Simulation summary

According to r²SCAN, Al3 As2 P1 (Imm2) (at 4 GPa) has a lowest zone-center optical phonon frequency (negative if imaginary) of 98.87 1/cm, a mean κ_lat (T = 300 K) of 60.25 W/m-K and a mean κ_lat of the monoisotopic crystal at T = 300 K of 60.25 W/m-K.